gas-phase reaction SiCl(CH3)3 + CH3CH2OH → Si(CH3)3(OCH2CH3) + HCl
functional: r²SCAN-D4//ωB97X-D3(BJ)
remark: the same calculation in ωB97M-V missed its lab check on activation energies
singlet TS enthalpy relative to isolated reactants (T = 298 K): 86.1 kJ mol⁻¹

AlH3* → AlH2* + H*, Al/Cu-terminated θ-CuAl2(101)
functional: RPBE//rev-vdW-DF2
remark: this method puts whole depositions too far uphill
reaction energy with each species adsorbed separately: -0.12 eV

zinc-blende GaP in F-43m, O on P's site next to Te on P's site, charge +1, spin 1/2, about C1 symmetry, nucleus: Ga with 3 P at 2.36 to 2.37 Å, with the most spin
functional: PBEsol on HSE06 geometries
remark: this charge is never the stable one
net unpaired spin inside the atomic Voronoi polyhedron: 0.305 electrons

a C vacancy near the interface of SiO2 on 4H-SiC(11-20), 6.9 Å into the 4H-SiC from interface 1, at a site bonded to 4 Si
functional: HSE06
remark: one site in one model; a metastable level; this method missed its lab check; includes rebonding
vertical -1 → -2 trap level referenced to the VBM of 4H-SiC: 3.53 eV
E(q = -2, geometry of q = -1) − E(q = -2, relaxed geometry): 0.85 eV
vertical -2 → -1 trap level referenced to the VBM of 4H-SiC: 2.15 eV
E(q = -1, geometry of q = -2) − E(q = -1, relaxed geometry): 0.53 eV
configuration-coordinate difference ΔQ between the -1 and -2 charge states: 3.8 amu^½ Å

amorphous Ga-Zn oxide (Ga:Zn = 1:2), O atom (bonded to 1 Ga and 2 Zn; to 1 Ga and 3 Zn without the defect; 2.66 Å from the defect) at an O vacancy (charge +2; the missing O was bonded to 4 Zn; nearest metals Zn at 2.4 Å, Zn at 2.5 Å, Zn at 2.7 Å, Zn at 2.8 Å and Zn at 3.2 Å)
functional: LAK on r²SCAN geometries
remark: such values missed their lab check; a learned potential made the glass
¹⁷O NMR quadrupolar coupling parameter C_Q: 5.25 MHz

dissociation of adsorbed AlHI into AlI* and H* on Al-terminated NiAl(100)
functional: harmonic transition-state theory on optB88-vdW//rev-vdW-DF2
remark: the same calculation in rev-vdW-DF2 missed its lab check on barriers
log10 of the forward rate constant in s⁻¹ at 200 °C: 9.7
log10 of the forward rate constant in s⁻¹ at 300 °C: 10.4
log10 of the forward rate constant in s⁻¹ at 400 °C: 10.8
log10 of the reverse rate constant in s⁻¹ at 300 °C, per site at unit coverages: 7.1

amorphous In-Ga-Zn oxide (In:Ga:Zn = 1:1:4), In atom (bonded to 5 O at 2.08 to 2.25 Å), defect-free, quenched sample 5
functional: r²SCAN with semicore states
remark: such values missed their lab check, which had only other elements; a learned potential made the glass
quadrupole coupling constant C_Q of ¹¹⁵In: 181 MHz

polar orthorhombic hafnium dioxide in Pca2_1, No. 29, C-C pair (C(O)–C(O)), charge 0, at a 4-fold site of O, C1 symmetry, local vibrational mode: the 2nd highest of 2, mainly a stretch of Hf-C
functional: PBEsol at r²SCAN's lattice
remark: its lab check passed, but had no case like this; may lie within the host's longitudinal optical band
harmonic vibrational wavenumber: 771 1/cm

cubic yttrium(III) oxide in Ia-3, No. 206, diffusion of the La(Y)-V(Y) complex, path: the lowest for long-range travel, charge -3
functional: PBEsol
remark: a rival form or path lies close; not checked against measurements
ΔVm (> 0 if the migration barrier rises under compression): -0.7 Å^3
rate of change of the diffusion barrier with equibiaxial tensile strain in the (001) plane, lowest value over orientations: -132 meV/%
dE_m/dε for in-plane biaxial strain, (001) plane (ε > 0 in tension, max. over orientations): 138 meV/%
min. dE_m/dε over orientations (uniaxial stress ∥ [110], tensile ε > 0): -140 meV/%
highest change in migration barrier per unit tensile strain over all orientations, uniaxial stress along [110]: 88 meV/%

rutile GeO2 in P42/mnm, Y on Ge's site, charge 0, spin 1/2, about Cs symmetry, nucleus: Ge with 6 O at 1.79 to 1.93 Å, 1.93 Å from the atom with the most spin
functional: DD-PBE0 on HSE06 geometries
remark: the isotropic part lacks core polarization
a_iso(⁷³Ge): 7.11 MHz
anisotropic ⁷³Ge hyperfine coupling constant b (A∥ = a + 2b): 0.22 MHz

RuAl (ruthenium monoaluminide) in Pm-3m, No. 221, randomly distributed Rh_Ru substitutional defects, Ru-site fraction 50%, overall site fraction 25.0/100
functional: PBEsol
typical nearest-neighbour Rh–Rh separation: 2.95 Å
typical dNN(Rh→Ru): 2.97 Å
typical dNN(Rh→Al): 2.57 Å
typical nearest-neighbour Ru–Ru separation: 2.98 Å
typical dNN(Ru→Al): 2.55 Å
typical nearest-neighbour Al–Al separation: 2.94 Å

V_O near the a-Y2O3/a-SiO2 interface, 5.3 Å into a-Y2O3 from interface 1, 3 Y neighbors (EF = E_VBM of a-Y2O3, μ set by O2 molecules)
functional: HISS
remark: one site in one model; a lower structure may be missing; not checked against measurements
defect formation energy E_f for q = +2: -2.15 eV

bare TiN(100), Cl atom (bonded to In, and to Ti of the surface; one of 3 alike) of intact adsorbed InCl3, coverage 0.86 per nm²
functional: r²SCAN+rVV10
remark: partly dissociated, with a bond stretched by over 18%
internuclear distance of the chlorine-indium bond: 2.82 Å
adsorbate–substrate bond distance d(Cl–Ti): 2.45 Å
perpendicular height above the outermost heavy atom of the adsorbate-free substrate: 2.4 Å

aqueous cleavage of the Ti-N bond of Ti(NH2)3-NHTi(NH2)3 (a cluster model of a nitrogen-rich nitride of Ti) by HCl, with 3 extra waters treated explicitly, 1 mol L⁻¹ preassembled etchant, direct pathway involving no adduct
functional: ωB97M-V/SMD//B3LYP-D4
remark: this method missed its lab check; the metal has fewer neighbors than in many solids, so may react far more easily than its film; the metal may hold too few waters; ωB97M-V's barriers on metals are below measured ones; forms with a further bridge, which can be much lower, were left out
gas-phase ΔEel part of the activation Gibbs energy at 25 °C: 35.6 kJ mol⁻¹
solvation contribution to the Gibbs free energy of activation (implicit solvent, 25 °C): 38.0 kJ mol⁻¹
ZPE contribution to ΔG‡ at 25 °C: -3.5 kJ mol⁻¹
ΔH‡_thermal (25 °C, excl. ZPE): -1.8 kJ mol⁻¹
contribution of the entropy of activation to ΔG‡ at 25 °C (−TΔS‡): 3.2 kJ mol⁻¹

ordered Hf0.5Zr0.5O2 in P-1, No. 2, Co in an interstitial position, ordered phase of the alloy
functional: DD-RSH-CAM
remark: a lower state may be missing; less sure for a partly filled d or f shell; a charge may not be stable; this method missed its lab check
(+1/0) level relative to the valence band maximum: 5.71 eV
(+1/0) level's depth below the conduction band minimum: 0.82 eV
(0/-1) level relative to the valence band maximum: 5.73 eV
(0/-1) level's depth below the conduction band minimum: 0.80 eV

reaction ScBr* → Sc* + Br* on Sc/Si-terminated ScSi(010) (axes c < a < b)
functional: harmonic transition-state theory on rev-vdW-DF2
remark: this method missed its lab check on barriers
log10 of the forward rate constant in s⁻¹ at 200 °C: 6.4
log10 of the forward rate constant in s⁻¹ at 300 °C: 7.4
log10 of the forward rate constant in s⁻¹ at 400 °C: 8.2
log10 of the reverse rate constant in s⁻¹ at 300 °C, per site at unit coverages: 11.5

normal As–As bond plus 2 extra H atoms near the interface of Al2O3 with As-terminated GaAs(001), distance from interface 1 1.0 Å, within GaAs, upper (001) face ending in As and adjoining Al2O3
functional: HSE06
remark: one site in one model; this method missed its lab check
isotropic HFCC (75As) of the atom with the largest spin population, charge state +1: 20.4 MHz

a-In-Ga-O (cation ratio In:Ga = 1:2), O atom (neighbours Ga at 1.81 Å (which has 4 O), In at 2.05 Å (5 O), In at 2.22 Å (7 O)), quenched, defect-free, sample ID 6, 1 eV broadening applied, energy calibrant: measured ZnO peak
functional: r²SCAN with half a core hole
remark: not checked against measurements; a learned potential made the glass
O K-edge σ_abs at peak 1 of 4: 0.98 Mb
O K-edge XAS peak cross-section (peak 2 of 4): 0.80 Mb
O K-edge XAS peak height (absolute cross section, 3rd of 4 peaks): 0.91 Mb
O K-edge NEXAFS peak height (absolute cross section, 4th of 4 peaks): 0.42 Mb

pristine GaN(10-10), surface N atom (bonded to 3 Ga, and to Ru of the adsorbate; 0.1 Å below the adsorbate-free surface's top heavy atom) beside reacted RuO4 (split into O3Ru (on Ga and N) and O (on Ga)), surface concentration Γ = 1.01 nm⁻²
functional: r²SCAN ΔSCF on r²SCAN+rVV10 geometries
remark: its lab check passed, but had no case like this; other products may be lower
N 1s core ionization energy (relative to the vacuum level of the surface with no adsorbate, calibrated using one experimental peak): 401.61 eV
binding energy offset of the nitrogen 1s photoemission peak from the substrate's own peak: -0.18 eV
initial-state contribution to the N 1s core-level shift relative to the substrate peak: 0.02 eV
final-state relaxation term in BE(N 1s) − BE(substrate N 1s): -0.20 eV

bare Cu2O(111), O atom (bonded to H and C) of intact adsorbed HCOOH, coverage 0.81 per nm²
functional: r²SCAN on r²SCAN+rVV10 geometries
remark: another termination may be more stable; the surface is metastable, as it has a lower form; partly dissociated, with a bond stretched by over 18%; includes a rearrangement of the slab
Q_Bader of O (ground state): -1.22 e

monoclinic gallia, Al-Fe pair (Al(Ga)–Fe(Ga)), charge 0, spin 5/2, on the Ga site with 6 O at a mean 2.00 Å and the Ga site with 6 O at a mean 2.00 Å, about C1 symmetry, nucleus: O with 2 Ga at 1.83 Å and 1 Fe at 1.96 Å, 1.96 Å from the atom with the most spin
functional: PBEsol on HSE06 geometries
¹⁷O Fermi contact term: -16.8 MHz
anisotropic ¹⁷O hyperfine coupling constant b (A∥ = a + 2b): -1.49 MHz
¹⁷O CQ: 5.39 MHz
net unpaired spin inside the atomic Voronoi polyhedron: 0.146 electrons

Si(110), with one H on each top Si atom, ordered monolayer of the alkene C8H8 (Si-H* + R-CH=CH2 → Si-CH2CH2R*, R = phenyl), 4.79 molecules per nm², 2 per cell
functional: rev-vdW-DF2
remark: this kind of calculation missed its lab check; such tilts were far too large
tail tilt ⟨θ⟩ from the surface normal: 20 °

isolated Fe adatom at a close-packed step edge of Ir(100)
functional: RPBE
energy change for attachment to the step from the lower terrace, relative to the terrace site: -0.180 eV

α-AlF3(11-20), reaction Al* + 3 F* + 3 Zn(C2H5)2(g) → Al vacancy + Al(C2H5)3(g) + 3 ZnF(C2H5)(g) at a top Al atom (originally bonded to 5 F), 1.39 nm² cell
functional: r²SCAN+rVV10
remark: this method missed its lab check on which materials etch
overall energy of reaction per atom etched: 6.59 eV